| compound | symmetry | case | functional | formation energy [eV per atom] | measured |
|---|---|---|---|---|---|
| Zr3MoN6 | Pnma | - | r2SCAN meta-GGA | -1.33 | - |
| Zr<sub>3</sub>Pt<sub>4</sub>Sb<sub>4</sub> | Pc, No. 7 | - | r2SCAN meta-GGA | -1.01 | - |
| Y<sub>2</sub>HfS<sub>5</sub> | Pnma, No. 62 | - | r2SCAN+rVV10 | -2.21 | - |
| iron antimonate (FeSbO<sub>4</sub>) | I4<sub>1</sub>md, No. 109 | - | r2SCAN+U+rVV10 | -1.70 | - |
| ditantalum silicide (Ta<sub>2</sub>Si) | I4/mcm, No. 140 | spin-unpolarized | r2SCAN meta-GGA | -0.61 | Ta2Si (I4/mcm): formation enthalpy -125.6 kJ/mol (298 K) |
| CrNb<sub>21</sub>O<sub>17</sub> | P4/mmm, No. 123 | - | r2SCAN meta-GGA | -1.87 | - |
| RbTlI<sub>2</sub>Br<sub>2</sub> | Pnna, No. 52 | - | HSE06 hybrid DFT | -0.95 | - |
| MgZnO<sub>2</sub> | Pmc2<sub>1</sub>, No. 26 | - | r2SCAN meta-GGA | -2.25 | - |
| Ni5O5·H2O | P-1 | - | r2SCAN+U+rVV10 | -1.16 | - |
| LaIn<sub>3</sub>O<sub>6</sub> | P-3m1, No. 164 | - | r2SCAN meta-GGA | -2.15 | - |
| HfCo<sub>2</sub>Bi | P3, No. 143 | - | r2SCAN+rVV10 | -0.18 | - |
| Zr3TaMoTc3C4 | P4mm | - | r2SCAN meta-GGA | -0.61 | - |